Calculated properties

Compound	Symmetry	Functional	Au-site V_zz [×10²¹ V/m²]	Electric field gradient asymmetry η at the gold nucleus	Magnitude of the Au quadrupole coupling constant [MHz]	Highest nuclear quadrupole resonance frequency of gold [MHz]
Y3AuC2	P63/mmc	r2SCAN meta-GGA	8.99	0.00	119	59.5